DFT results

[r²SCAN-D4/SMD//B3LYP-D4] the aqueous cleavage of the Si-N bond of SiF3-NHSiH3 (a cluster model of silicon nitride) by HF, 4 further explicit waters, etchant at 1 mol/L, associative path (remark: this method missed its lab check): ΔG_RC relative to isolated reactants (T = 25 °C) = 25.9 kJ mol⁻¹, activation free energy ΔG‡ from the isolated reactants to TS1 at 25 °C (H transfer with formation of the Si-F bond) = 25.0 kJ mol⁻¹, Gibbs free energy of the first intermediate (adduct) relative to the separated reactants at 25 °C = -12.8 kJ mol⁻¹, G(TS2) − G(separated reactants) for H transfer at 25 °C = -11.8 kJ mol⁻¹, ΔG(separated reactants → adduct Int2) at 25 °C = -21.9 kJ mol⁻¹, TS3 free energy referenced to the free reactants (Si-O bond making, 25 °C) = -8.6 kJ mol⁻¹
[ωB97M-V/C-PCM//B3LYP-D4 with no outer waters] anation of aqueous [Mn(H2O)6]²⁺ by Br⁻ yielding [MnBr(H2O)5]⁺ + H2O (remark: the same calculation in ωB97M-V/SMD missed its lab check): binding constant expressed as log10 K at 25 °C = 5.5
[rev-vdW-DF2//r²SCAN+rVV10] hydroxylated monoclinic HfO2(001), with 7.6 bridging OH per nm², reaction O-H* + O-Ta(NtBu)(NEt2)2* → (O)2Ta(NtBu)(NEt2)* + HNEt2 (later ligand exchange; following O-H* + Ta(NtBu)(NEt2)3 → O-Ta(NtBu)(NEt2)2* + HNEt2; the grafted Ta is bonded to two O and one OH of the surface), 1.06 nm² cell (remark: r2SCAN+rVV10 missed its lab check on barriers): E_a = 1.00 eV, backward activation energy from the adsorbed product complex = 1.12 eV
[r²SCAN + T-matrix and Boltzmann transport] 4H-SiC (P63mc), Pd on C's site, 4H polytype, hexagonal (h) C site, neutral, averaged over directions (remark: this method missed its lab check): concentration of defects at which the phonon thermal conductivity at room temperature falls by 10% = 1.2e+18 per cm³, concentration of defects at which the phonon thermal conductivity at room temperature falls by 50% = 3.2e+19 per cm³
[rev-vdW-DF2] Fe on W's site beside O on Se's site in free-standing monolayer 2H-WSe2 (remark: not checked against measurements): binding energy of the complex for neutral pair from neutral constituents (energy released on pairing) = -0.17 eV
[ωB97M-V/SMD//B3LYP-D4] the aqueous cleavage of the Si-O bond of Si(OH)3-OSi(OSiH3)3 (a cluster model of SiO2) by HF2⁻, 3 further explicit waters, etchant at 1 mol/L, associative path (remark: this method missed its lab check): Gibbs free energy barrier at 25 °C (largest rise from the reactants or any preceding minimum) = 47.8 kJ mol⁻¹, log10 of the reaction rate per bond in 1/s from the Eyring equation at 25 °C with 1 M etchant = 4.4, common logarithm of the per-bond second-order rate constant k_2 in L mol⁻¹ s⁻¹ (Eyring theory, 25 °C, infinite dilution) = 4.4
[PBEsol] α-cristobalite SiO2(101) with 4.9 single silanols per nm², band of the O-H stretch of hydrogen-bonded OH bonded to Si and Ta (one mode per cell) at the reacting site before the step Ta-O-H* + HfCl4 → Ta-O-HfCl3* + HCl (earlier: TaCl5 binds at O-H and loses Cl as HCl, then H2O replaces the grafted group's Cl with OH, releasing HCl (four times)), 1.6 nm² cell (remark: not checked against measurements): infrared intensity I_⊥ (per cell, field perpendicular to the surface plane) = 290 km/mol
[r²SCAN+rVV10 on rev-vdW-DF2 geometries] bare Ir(111), ordered monolayer of the alcohol C12H26O (R-OH → RO* + ½ H2, R = dodecyl) (remark: not checked against measurements; a thicker slab probably binds a little more strongly; a small difference, which magnifies errors): incremental reaction energy per added molecule (3.93 → 4.49 nm⁻², negative if exothermic) = -0.4 eV, incremental reaction energy per added molecule (4.49 → 5.24 nm⁻², negative if exothermic) = -0.1 eV
[r²SCAN molecular dynamics] monolayer MoS2 containing F_S substitutional defects at 2.9 nm⁻², recoil ejection of MoF from the surface, outward-normal kick to the whole MoF group incl. shared ligands, 3 Mo-S, 2 Mo-F and 1 F-Mo bonds to the surface, Mo 1.51 Å below the highest atom, 1.40 nm² cell, 0 K, one trajectory, 11.29 eV recoil, departing fragment = kicked atoms plus ligands that stayed on them, minus any that broke away: Δz_frag at t = 13.73 fs = 0.56 Å, Δz_frag at t = 28.15 fs = 1.02 Å, Δz_frag at t = 46.95 fs = 1.53 Å, Δz_frag at t = 65.55 fs = 2.01 Å, Δz_frag at t = 88.39 fs = 2.55 Å, Δz_frag at t = 108.01 fs = 3.00 Å
[LAK on r²SCAN geometries] a-In-Zn-O (cation ratio In:Zn = 1:2), Zn atom (bonded to 4 O; 3.67 Å from the defect) at an O vacancy holding one H (charge +1; as H on metal; the missing O was bonded to 4 Zn; nearest metals Zn at 1.8 Å, Zn at 1.8 Å, Zn at 2.0 Å, Zn at 2.4 Å and Zn at 3.1 Å) (remark: such values missed their lab check; a learned potential made the glass): C_Q(⁶⁷Zn) = -12.7 MHz
[RPBE//rev-vdW-DF2] SiH3N(CH3)2* dissociating to SiH2N(CH3)2* + H* on Ni/Si-terminated NiSi(111) at 1.9 acac/nm², 1.54 nm² cell, acac: acetylacetonate (remark: an adsorbed state may be short-lived; the saddle has no imaginary mode on a rigid slab; the reactant is unbound in this method, so this means little): E_a from the adsorbed reactant = 0.52 eV
[DD-PBE0 on HSE06 geometries] alpha-Al2O3, C replacing Al neighboring Zn replacing Al, charge +1, spin 1/2, about C1 symmetry, nucleus: O with 4 Al at 1.84 to 1.98 Å, 2.63 Å from the atom with the most spin: ¹⁷O isotropic hyperfine coupling constant = -2.53 MHz, uniaxial hyperfine constant b of the oxygen-17 nucleus (A∥ = a + 2b) = -3.67 MHz, C_Q(¹⁷O) = 2.27 MHz, net spin within the atom's Voronoi cell = 0.017 electrons